Calculated properties

ZrO2 with the monoclinic P21/c structure and 9.38% cationic substitution by Ge, zero pressure, one Zr29Ge3O64 SQS; r²SCAN+rVV10 (remark: the monoclinic phase is strongly distorted); average Z*_Born(Ge): 4.35 e; average Z*_Born(Zr): 5.28 e; average Z*_Born(O): -2.59 e
polar Pca2₁ Hf0.5Zr0.5O2 with cation-site fractions of 3.12% Ge and 3.12% Ti, zero pressure, one Hf15Zr15GeTiO64 SQS; r²SCAN+rVV10; average Z*_Born(Ge): 4.42 e; average Z*_Born(Hf): 5.25 e; average Z*_Born(Zr): 5.33 e; average Z*_Born(Ti): 5.30 e; average Z*_Born(O): -2.63 e
polar orthorhombic (Pca21) ZrO2 with Ge on 12.5% of the cation sites, with the dopants filling adjacent cation planes in turn, normal to the polar phase's a axis, stress-free, Zr28Ge4O64 cell; r²SCAN+rVV10; average Z*_Born(Ge): 4.28 e; average Z*_Born(Zr): 5.36 e; average Z*_Born(O): -2.61 e
P42/nmc-phase Hf0.5Zr0.5O2 with 6.25% Ge cation substitution and uncompensated vacancies on 3.12% of the O sites, zero pressure, one Hf15Zr15Ge2O62 SQS; r²SCAN+rVV10 (remark: the cell is held, and may deform if free); average Z*_Born(Ge): 2.88 e; average Z*_Born(Hf): 5.30 e; average Z*_Born(Zr): 5.39 e; average Z*_Born(O): -2.68 e